Calculated properties

Compound; Symmetry; System; Functional; Remark; Result
LiCa7V4O12; No. 156; -; HSE06 hybrid DFT; -; E_f -2.75 eV/atom
Sr3WN4; No. 114; -; r2SCAN+rVV10; -; net spin moment 0.00 μB/atom
LuSc3O6; No. 206; -; HSE06 hybrid DFT; -; average volume per atom 12.4 Å^3/atom
Cd3Se2S; No. 71; -; r2SCAN+rVV10; -; "ρ 6.71 g/cm³; energy relative to competing phases 58 meV/atom; cohesive energy Ec 2.77 eV/atom"
Ba2LuScH2O4; C2; -; r2SCAN meta-GGA; -; theoretical smallest direct gap 4.04 eV
BaCuGe; No. 12; (110) facet; r2SCAN meta-GGA; -; surface energy 0.57 J/m²
Li3OF; No. 221; -; HSE06 hybrid DFT; -; theoretical smallest direct gap 6.09 eV
TaVB3; No. 63; -; r2SCAN meta-GGA; -; "ρ 9.64 g/cm³; energy relative to competing phases 19 meV/atom; cohesive energy Ec 7.05 eV/atom; DOS at EF 0.35 per eV per atom"
Co2Ga2GeSb; No. 160; (11-23) facet, no spin; r2SCAN meta-GGA; -; surface energy 0.97 J/m²
Zr2TiC3; P-3m1; -; r2SCAN meta-GGA; -; "shear elastic modulus 172 GPa; elastic modulus (E) 416 GPa"
InS; No. 58; -; a search for surface states (r2SCAN); may differ on a face or cut of like energy; theoretical band gap of the surface at the semilocal level 1.77 eV
RbCu2TaTe4; Ama2; neutral Cu vacancy; r2SCAN+rVV10; -; change in total cell magnetization due to one vacancy 0.00 μB
LiCa6LaTi8O24; No. 6; (101) facet; r2SCAN meta-GGA; -; surface energy 1.24 J/m²
(NH4)7Li(NH3)(IO4)8; No. 1; -; HSE06+D3; -; theoretical energy band gap 3.58 eV
ZnSiSe; No. 31; -; r2SCAN meta-GGA; -; bulk modulus 71 GPa
Pa3AsN4; No. 123; -; r2SCAN meta-GGA; -; "ρ 10.59 g/cm³; energy relative to competing phases -66 meV/atom; cohesive energy Ec 7.05 eV/atom"